Calculated properties

When CsScCrF6 in I-4m2 is calculated with r2SCAN+U, the theoretical density is 3.66 g/cc and the formation energy ΔE$_{cp}$ relative to the most competing phases is 80 meV atom⁻¹.
We ran DFT-r2SCAN on tetragonal ordered K0.5Li0.5BeH3 in No. 139 and found that its calculated smallest valence-to-conduction band separation at the same k-point is 3.44 eV.